Calculated properties

In$_6$WO$_{12}$ (R$\bar{3}$, no. 148), under biaxial strain of +2.4% in the (10$\bar{1}$0) plane by DD-RSH-CAM -> calculated E$_g$ 4.14 eV
orthorhombic CaCdTi4O8 (Amm2, orthorhombic) by r2SCAN+D3(BJ) -> formation energy per atom -2.97 eV/atom
Zn$_2$Pd$_3$Pt$_3$ (Pmmm, no. 47) by AM05 (remark: doubtful: it includes the strain energy of another functional's geometry) -> formation energy per atom -0.29 eV/atom
Cs$_2$FeF$_5$ (P4/mmm, no. 123) by DFT-HSE06 -> theoretical density 3.861 g/cm³, mean nearest-neighbor separation 2.233 Å, lattice parameter a 6.662 Å, cell parameter along the c axis 4.037 Å, mean bond length between the Cs site and its 10 nearest neighbours 3.173 Å
GdCdAsO (P4/nmm, no. 129), -2.4% biaxial strain in (001), no Poisson relaxation by DFT-HSE06 -> total magnetic moment per atom 1.75 μB per atom
LaScO$_2$Se (Cmcm, no. 63), ε_[100] = +3.6%, uniaxial by DFT-r2SCAN -> energy relative to the unstrained structure 9.719 meV per atom, uniaxial stress (tension positive) 4.950 GPa
Fe$_2$AlB$_2$ (Cmmm, no. 65) by DFT-PBEsol -> maximum first-shell B–neighbour separation r$_{max}$ 1.743 Å
SiC2N4 (Pn-3m), +2% biaxial strain in the (001) plane by vdW-DF2 (remark: doubtful) -> directionally averaged hole effective mass (harmonic mean) 0.928 m_e
Li2TlGaSe4 (I-42m), +4.5% shear strain between [001] and [110] by r2SCAN0 -> calculated E$_g$ 2.35 eV
Sc$_2$NiAl$_3$ (R$\bar{3}$m, no. 166) by DFT (LDA) -> electronic density of states near the Fermi level (within about 0.2 eV) 0.788 states/eV per atom
ordered W$_{0.75}$Mo$_{0.25}$O$_3$ (I4mm, no. 107), ε_[100] = +1.2%, uniaxial by GW (G0W0@r2SCAN) -> calculated minimum direct energy gap 1.053 eV, median of the optical transition energies 5.195 eV
Fe4PtPd3 (C2/m) by WC -> total magnetic moment per atom 1.65 μB per atom
YAgO2 (R-3m) by SevenNet-l3i5 (machine-learned potential) -> c$_{44}$ 10.02 GPa, Poisson's ratio ν$_H$ in the Hill approximation 0.376
Cr$_4$BC (I422, no. 97) by DFT-r2SCAN -> electronic density of states near the Fermi level (within about 0.2 eV) 0.772 states/eV per atom
MgZn$_2$SeTe$_2$ (P3m1, no. 156) by PBEsol+D3(BJ) -> calculated minimum direct energy gap 0.528 eV
ordered AgGe$_{0.5}$Si$_{0.5}$Te$_2$ (Fmm2, no. 42) by DFT-HSE06 -> maximum first-shell Te–neighbour separation r$_{max}$ 2.923 Å